compound & space group & method & G [GPa] & Young modulus [GPa] \\
\hline
orthorhombic scandium titanium vanadium nitride ScTi$_{2}$VN$_{2}$ & Amm2 & r2SCAN & 119 & 296 \\
tetragonal Ir-Pd-In compound IrPdIn$_{2}$ & P4/mmm & r2SCAN+rVV10 & 61.4 & 164 \\